With r2SCAN+rVV10, we obtain for Tl2PbGeBr6 (P21/c) a mean Bader basin volume V_Bader of Tl of 31.2 Å^3, a mean Bader basin volume V_Bader of Pb of 24.7 Å^3, a mean Bader basin volume V_Bader of Ge of 17.4 Å^3 and a mean Bader basin volume V_Bader of Br of 36.8 Å^3.

With r²SCAN, we obtain for Mg8PdIn2 (Immm) a width of the hyperbolic frequency range of 0.00 eV and a mean ε2 over 800–2500 nm (interband only, no Drude term) of 37.

With r2SCAN+rVV10, we obtain for Zr3VSe8 (C2/m) a volume of 25.1 Å³/atom.

Calculations on TlBaCeBr6 (P-31c) with r2SCAN+U yield a net magnetic moment μ of 0.11 μB per atom.

With r²SCAN, we obtain for Nb8Mo (I4/mmm) an interband part of Im ε(ω) at a photon energy of 0.5 eV of 75, an interband part of Im ε(ω) at a photon energy of 0.75 eV of 22, an interband part of Im ε(ω) at a photon energy of 1 eV of 14, an interband part of Im ε(ω) at a photon energy of 1.25 eV of 16, an interband part of Im ε(ω) at a photon energy of 1.5 eV of 17 and an interband part of Im ε(ω) at a photon energy of 2 eV of 22.

Calculations on KTaH2Cl8 (P-1) with r2SCAN+rVV10 yield a hole DOS effective mass of 18 m0, an effective valence band density of states (300 K) of 2e+21 cm^-3 and a splitting of the top two valence bands of 0.00 eV.

With r2SCAN+U, we obtain for K4CdNp3O12 (Im-3m) a volume of 15.4 Å³/atom.

With r²SCAN, we obtain for Y3In5 (Cmcm) a C44 of 18.4 GPa, a C55 of 26.9 GPa and a C66 of 30.1 GPa.

Calculations on Ag3AuO2 (R-3m) with r²SCAN yield an Au–O nearest-neighbor distance of 2.00 Å and an Ag–O nearest-neighbor distance of 2.09 Å.

With r²SCAN, we obtain for SrPd2CuGa4 (R-3m) a Drude plasma energy ħΩ_p of 5.89 eV, a square root of the mean-square Fermi velocity of 8.46 ×10⁵ m/s, a ρ0λ product of 12.6 ×10⁻¹⁶ Ω m², a min. plasma freq. of 3.15 eV, a plasma frequency along the direction where it is highest of 6.86 eV and a ρλ along the most favorable axis of 9.62 ×10⁻¹⁶ Ω m².

With r²SCAN, we obtain for Pd4CuGa (Cmmm) a ⟨q_Bader⟩(Pd) of -0.24 e, a ⟨q_Bader⟩(Cu) of 0.26 e and a ⟨q_Bader⟩(Ga) of 0.71 e.

With r²SCAN, we obtain for Mg2Ni5GaB2 (P4/mbm) a Drude plasma energy ħΩ_p of 3.85 eV, a square root of the mean-square Fermi velocity of 3.03 ×10⁵ m/s, a ρ0λ product of 12.3 ×10⁻¹⁶ Ω m², a min. plasma freq. of 2.90 eV, a plasma frequency along the direction where it is highest of 5.25 eV and a ρλ along the most favorable axis of 7.99 ×10⁻¹⁶ Ω m².